{"compound": "intermetallic Ni₂Cu", "space_group": "#141", "system": "(001) surface plane, t_film = 10.5 Å", "method": "r²SCAN", "⟨dNN⟩ [Å]": 2.435, "slab thickness d between the centres of the outermost atoms [Å]": 8.773, "minimum distance between any two atoms [Å]": 2.396}
{"compound": "Pd2Ga2Al", "space_group": "P-3m1", "system": "(10-10) surface, 11.0 Å film", "method": "r²SCAN", "⟨dNN⟩ [Å]": 2.510, "slab thickness d between the centres of the outermost atoms [Å]": 9.715, "minimum distance between any two atoms [Å]": 2.459}
{"compound": "intermetallic Ta₃Mo₂", "space_group": "#139", "system": "(110) surface plane, t_film = 6.8 Å", "method": "r²SCAN", "⟨dNN⟩ [Å]": 2.718, "slab thickness d between the centres of the outermost atoms [Å]": 4.500, "minimum distance between any two atoms [Å]": 2.697}
{"compound": "ordered Cd₀.₆Zn₀.₄S₀.₂Se₀.₈", "space_group": "#160", "system": "(11-20) surface plane, t_film = 4.1 Å", "method": "HSE", "⟨dNN⟩ [Å]": 2.449, "slab thickness d between the centres of the outermost atoms [Å]": 2.737, "minimum distance between any two atoms [Å]": 2.380}
{"compound": "SrRu₂Ge₂ (strontium ruthenium germanide)", "space_group": "#139", "system": "(101) surface plane, t_film = 7.9 Å", "method": "r²SCAN", "⟨dNN⟩ [Å]": 2.514, "slab thickness d between the centres of the outermost atoms [Å]": 6.852, "minimum distance between any two atoms [Å]": 2.321}
{"compound": "Ti₂TaNbC₃ (titanium tantalum niobium carbide)", "space_group": "#160", "system": "(11-20) surface plane, t_film = 4.6 Å", "method": "r²SCAN", "⟨dNN⟩ [Å]": 2.053, "slab thickness d between the centres of the outermost atoms [Å]": 3.160, "minimum distance between any two atoms [Å]": 1.965}
{"compound": "intermetallic V₅Cr₃", "system": "slab model of the (110) surface, about 8 Å thick, with molybdenum in place of the outermost chromium", "method": "GGA-PBEsol", "⟨dNN⟩ [Å]": 2.474, "thickness excluding van der Waals radii [Å]": 6.368, "shortest interatomic distance between a substituted site and the remainder of the film [Å]": 2.478}
{"compound": "intermetallic Hf₃Mn₂Fe", "space_group": "#123", "system": "(110) surface plane, t_film = 8.8 Å", "method": "GGA-PBEsol", "⟨dNN⟩ [Å]": 2.616, "slab thickness d between the centres of the outermost atoms [Å]": 6.716, "minimum distance between any two atoms [Å]": 2.546}
{"compound": "intermetallic CrIr₅", "space_group": "#189", "system": "(10-10) surface plane, t_film = 8.1 Å", "method": "GGA-PBEsol", "⟨dNN⟩ [Å]": 2.556, "slab thickness d between the centres of the outermost atoms [Å]": 6.516, "minimum distance between any two atoms [Å]": 2.539}
{"compound": "TlInF₃ (thallium indium fluoride)", "space_group": "#12", "system": "(110) surface plane, t_film = 4.2 Å", "method": "r²SCAN", "⟨dNN⟩ [Å]": 2.157, "slab thickness d between the centres of the outermost atoms [Å]": 3.739, "minimum distance between any two atoms [Å]": 2.031}
{"compound": "intermetallic Fe₄Zn₃", "system": "slab model of the (001) surface, thickness ≈ 10 Å, indexed as {100} in the underlying cubic cell, Ag substituted for the outermost Zn", "method": "GGA-PBEsol", "⟨dNN⟩ [Å]": 2.493, "thickness excluding van der Waals radii [Å]": 8.944, "shortest interatomic distance between a substituted site and the remainder of the film [Å]": 2.704}
{"compound": "intermetallic Ir₄Rh₅", "space_group": "#139", "system": "(110) surface plane, t_film = 11.4 Å", "method": "r²SCAN", "⟨dNN⟩ [Å]": 2.641, "slab thickness d between the centres of the outermost atoms [Å]": 9.450, "minimum distance between any two atoms [Å]": 2.613}
{"compound": "Gadox (gadolinium oxysulfide)", "system": "(10-11) surface plane, t_film = 8.9 Å", "method": "GGA-PBEsol", "⟨dNN⟩ [Å]": 2.292, "slab thickness d between the centres of the outermost atoms [Å]": 7.663, "minimum distance between any two atoms [Å]": 2.099}
{"compound": "Cs2AuCdO", "space_group": "P21/m", "system": "(010) surface, 7.3 Å film", "method": "r²SCAN", "⟨dNN⟩ [Å]": 2.464, "slab thickness d between the centres of the outermost atoms [Å]": 6.398, "minimum distance between any two atoms [Å]": 2.033}
{"compound": "LiNa₂PSe₄", "space_group": "#82", "system": "(100) surface plane, t_film = 3.6 Å", "method": "HSE", "⟨dNN⟩ [Å]": 2.436, "slab thickness d between the centres of the outermost atoms [Å]": 2.821, "minimum distance between any two atoms [Å]": 2.198}
{"compound": "BaO (barium oxide)", "space_group": "#194", "system": "(10-10) surface plane, t_film = 11.7 Å", "method": "HSE", "⟨dNN⟩ [Å]": 2.554, "slab thickness d between the centres of the outermost atoms [Å]": 9.165, "minimum distance between any two atoms [Å]": 2.525}
{"compound": "intermetallic TaV₂Ru", "space_group": "#216", "system": "(110) surface plane, t_film = 8.6 Å", "method": "r²SCAN", "⟨dNN⟩ [Å]": 2.549, "slab thickness d between the centres of the outermost atoms [Å]": 6.551, "minimum distance between any two atoms [Å]": 2.483}
{"compound": "ordered MoTe₁.₂₅Se₀.₅S₀.₂₅", "system": "nanosheet", "method": "HSE", "⟨dNN⟩ [Å]": 2.548, "thickness excluding van der Waals radii [Å]": 3.762, "a-axis lattice constant [Å]": 6.797, "lattice parameter b [Å]": 11.75, "mean interatomic distance between sulfur and its 3 nearest neighbouring atoms [Å]": 2.391, "mean interatomic distance between tellurium and its 3 nearest neighbouring atoms [Å]": 2.700}
{"compound": "intermetallic V₉Ir", "space_group": "#12", "system": "(110) surface plane, t_film = 7.9 Å", "method": "r²SCAN", "⟨dNN⟩ [Å]": 2.449, "slab thickness d between the centres of the outermost atoms [Å]": 6.823, "minimum distance between any two atoms [Å]": 2.335}
{"compound": "intermetallic NbRh₄Al₅", "space_group": "#123", "system": "(110) surface plane, t_film = 4.2 Å", "method": "r²SCAN", "⟨dNN⟩ [Å]": 2.527, "slab thickness d between the centres of the outermost atoms [Å]": 2.122, "minimum distance between any two atoms [Å]": 2.482}
{"compound": "1T-calcium iodide", "system": "nanosheet, 4 layers thick", "method": "HSE06+D3", "⟨dNN⟩ [Å]": 3.146, "thickness excluding van der Waals radii [Å]": 25.05, "average layer-to-layer distance [Å]": 7.179}
{"compound": "intermetallic SrMgAl₄", "space_group": "#191", "system": "(10-10) surface plane, t_film = 4.0 Å", "method": "r²SCAN", "⟨dNN⟩ [Å]": 2.786, "slab thickness d between the centres of the outermost atoms [Å]": 2.644, "minimum distance between any two atoms [Å]": 2.550}
{"compound": "TlLaSeTe", "space_group": "#160", "system": "(11-20) surface plane, t_film = 8.9 Å", "method": "HSE", "⟨dNN⟩ [Å]": 3.012, "slab thickness d between the centres of the outermost atoms [Å]": 7.014, "minimum distance between any two atoms [Å]": 2.842}
{"compound": "intermetallic Sc₂Ag₃", "space_group": "#139", "system": "(110) surface plane, t_film = 9.8 Å", "method": "r²SCAN", "⟨dNN⟩ [Å]": 2.857, "slab thickness d between the centres of the outermost atoms [Å]": 7.415, "minimum distance between any two atoms [Å]": 2.823}